Formula; Space group; Case; Functional; n-type PF_max (600 K, τ = 10 fs) [μW/(cm K²)]; Peak thermoelectric power factor (PF) for holes at 600 K with a constant relaxation time of 10 fs [μW/(cm K²)]
Br4OU; I4/m, No. 87; temperature: 600, doping: 20; a relaxation time of 10 fs in r²SCAN with spin-orbit coupling; 6.2; 12.4